First-principles data

Formula	Case	Method	Remark	d(Cl–La) of the new bond in the product [Å]
LaF3(0001)	ligand transfer F* + BCl3 → Cl* + BFCl2, which hands Cl to a top La atom (originally bonded to 9 F; already with 2 Cl in place of as many F), 1.33 nm² cell	r2SCAN+rVV10	other bonds change too	3.08